Simulation summary

With GGA-PBE, we obtain for hexagonal Y2F3Cl3 [P-6m2] (remark: doubtful: it includes the strain energy of another functional's geometry) an E_f of -2.8 eV per atom. Calculations on cubic LaAlO3 [Pm-3m] (+3% uniaxial strain along [110]) with GGA-PBE yield an orientationally averaged effective hole mass (harmonic average) of 0.935 mₑ, an E(ε) − E(0) of 9.443 meV per atom and a uniaxial stress σ (positive in tension) of 9.049 GPa. Calculations on monoclinic PdCo2NiSi8 [C2/m] with MACE-MPA-0 (machine-learned potential) yield a volume of 14 Å3/atom. Calculations on a free-standing 2D crystal of BiSb5Se3Te6 with GGA-PBEsol yield a VBM depth below vacuum of 5.0 eV. With SCAN, we obtain for Ga2NAs [P3m1] (-1% biaxial strain in the (10-10) plane) a calculated bandgap of 0.0 eV. Calculations on rhombohedral PtCu2Co2 [R3m] with EAM (force field) yield a B0 of 151 GPa. Calculations on 39R-SiC [R3m] (+2.25% uniaxial strain along [0001], other dimensions held) with CHGNet 0.3.0 (machine-learned potential) yield an E(ε) − E(0) of 5.004 meV per atom and a uniaxial stress σ (positive in tension) of 6.593 GPa. With r²SCAN, we obtain for a free-standing 2D crystal of PbS an electron affinity χ of 2.6 eV. With r²SCAN, we obtain for monoclinic LaScBr4Cl2 [Pm] (+1.5% uniaxial strain along [001], other dimensions held) (remark: doubtful) an electron effective mass m* of 1.99 mₑ. Calculations on monoclinic ordered Cu2Sn0.5Si0.5O4 [C2/m] with SevenNet-0 (machine-learned potential) yield an E_f of -1.2 eV per atom. With PET-OMat-S (machine-learned potential), we obtain for tetragonal Ba2SbVO6 [P4/mmm] an elastic constant C44 of 89.69 GPa. Calculations on layered perovskite Sr2MoO4 with LAK yield a density of states N(E) averaged over approximately EF ± 0.2 eV of 0.344 states/eV per atom. Calculations on rhombohedral Al4HfZrC5 [R3m] (+1.5% uniaxial strain along [11-20], other dimensions held) with GGA-PBE yield a mean nearest-neighbour (NN) spacing of 2.096 Å, a shortest C–neighbor distance in the first coordination shell of 1.953 Å and a d_max from C to its first coordination shell of 2.400 Å. Calculations on In3GaN4 [Pm] with PET-MAD-S 1.6 (machine-learned potential) yield an E_f of -0.2 eV per atom. With MACE-MPA-0 (machine-learned potential), we obtain for monoclinic IrCoSi2 [P21] (+2.4% uniaxial strain along [001], other dimensions held) an E(ε) − E(0) of 7.091 meV per atom and a uniaxial stress σ (positive in tension) of 7.357 GPa. Calculations on CuPt-ordered CuGaS2 with GGA-PBE yield a ρ of 4.588 g/cm3, a mean nearest-neighbour (NN) spacing of 2.337 Å, a lattice parameter along the a axis of 3.744 Å, a cell parameter along the c axis of 17.66 Å and a minimum nearest-neighbour distance for Cu of 2.301 Å. Experimentally, CuGaS2 (chalcopyrite, I-42d) has a density of 4.35 g/cm³. With WC, we obtain for trigonal CuZnSSe [P3m1] (-2% biaxial strain in the (10-10) plane) a density of states N(E) averaged over approximately EF ± 0.2 eV of 0.468 states/eV per atom and a mean Fermi velocity ⟨vF⟩ of 4.011 10⁵ m/s. Calculations on η-Cu2In with vdW-DF yield a calculated bandgap of 0.0 eV. With optB86b-vdW, we obtain for monoclinic NbMoS2Se2 [Pm] (remark: doubtful) a density of states N(E) averaged over approximately EF ± 0.4 eV of 0.501 states/eV per atom. Calculations on monoclinic Co3PdTe4 [P2/m] (-1.2% biaxial strain in the (100) plane) with GGA-PBE (remark: doubtful) yield a density of states N(E) averaged over approximately EF ± 0.2 eV of 0.931 states/eV per atom, an E(ε) − E(0) of 3.286 meV per atom and a mean in-plane stress (negative in compression) of -2.214 GPa. Calculations on monoclinic HfGeSi4N8 [Pm] with PET-OMAD-S (machine-learned potential) yield an E_f of -1.0 eV per atom. Calculations on a free-standing 2D crystal of ZrNBr (-2% biaxial strain in its plane) with r²SCAN+rVV10 yield a VBM depth below vacuum of 6.5 eV. Calculations on Mn [Fm-3m] with PBE+rVV10L (remark: doubtful) yield a B0 of 291 GPa. Measurements on Mn (I-43m) find a bulk modulus of 119 GPa (298 K). With GGA-PBE, we obtain for Ge3Hf3N8 [Pm] a volume of 15 Å3/atom. Calculations on rhombohedral VCr2AlO6 [R3] (-2% biaxial strain in the (0001) plane) with GGA-PBE (remark: not the ground state) yield a lattice parameter along the a axis of 4.885 Å, a cell parameter along the c axis of 13.81 Å, a ρ of 4.852 g/cm3, a mean nearest-neighbour (NN) spacing of 1.922 Å, a shortest Cr–neighbor distance in the first coordination shell of 1.950 Å and a d_max from Cr to its first coordination shell of 2.035 Å. Calculations on NbTiCo4 [F-43m] with GGA-PBEsol yield a ρ of 8.738 g/cm3, a mean nearest-neighbour (NN) spacing of 2.456 Å, a lattice parameter along the a axis of 6.590 Å and an avg. NN distance at the Ti site (16 neighbors) of 2.761 Å. Calculations on CoH3 [R-3c] with PET-OMat-S (machine-learned potential) yield an E_f of 0.3 eV per atom. Calculations on orthorhombic KNa2VO3 [Pnma] with PBE+U yield a net magnetization of 0.0 μB/atom. With GGA-PBE, we obtain for cubic Mo6PtAl [Pm-3] (remark: doubtful) a density of states N(E) averaged over approximately EF ± 0.2 eV of 0.605 states/eV per atom. Calculations on rhombohedral CaAl2HfO6 [R32] with GGA-PBE yield a ρ of 6.036 g/cm3, a mean nearest-neighbour (NN) spacing of 1.953 Å, a lattice parameter along the a axis of 5.262 Å, a cell parameter along the c axis of 12.69 Å and an avg. NN distance at the Ca site (12 neighbors) of 2.649 Å. Calculations on cubic CaLaTi2O6 [Fm-3m] with r²SCAN (remark: doubtful: it includes the strain energy of another functional's geometry) yield an E_f of -3.5 eV per atom. With r²SCAN, we obtain for orthorhombic ordered PtGe0.25Si0.75 [Pmc21] (+1% uniaxial strain along [010]) a volume of 15 Å3/atom.